DFT results

formula	space group	functional	states at Fermi level with spin-orbit coupling [per eV per atom]	cohesive energy with spin-orbit coupling [eV/atom]
NiPt	Pm	r2SCAN	0.82	4.94